First-principles data

Task: estimate the r2SCAN result for Ni3Sn-type lanthanum trialuminide (remark: metallic, and in good metals electrons carry most of the heat).
Answer: electronic thermal conductivity by Wiedemann Franz at 300 K 29.00 W/(m K), Debye mean of the sound speeds 3.47 km/s, highest sound speed in any direction 6.22 km/s, lowest sound speed in any direction 2.42 km/s, acoustic impedance of a polycrystal 22.2 MRayl and least lattice thermal conductivity at 300 K by Cahill's model 0.76 W/(m K)